Simulation summary

## Ag2 Al1 Co2 Ga1 O6 in Pmm2, orthorhombic
r2SCAN results
remark: not the ground state; doubtful: it includes the strain energy of another functional's geometry
E_mix (ref. AgCoGaO3 and AgCoAlO3, both Pmn21): -2.001 meV per atom